Calculated properties

Q: What does ωB97M-V//r2SCAN+rVV10 give for 3-hexyne adsorbed on Si(100)-(2×1), with one H on each dimer atom (molecular adsorption, coverage 0.85 nm⁻²) (remark: not checked against measurements; at best metastable, as a reacted form is lower in r2SCAN+rVV10)?
A: The E_ads (negative for stable adsorption) is -0.45 eV.

Task: estimate the r2SCAN+rVV10 result for W(NtBu)2(NMe2)2 adsorbed on bare α-quartz SiO2(0001), closed by siloxane bridges (molecular adsorption, coverage 0.70 nm⁻²) (remark: not checked against measurements).
Answer: E_ads (negative for stable adsorption) -0.72 eV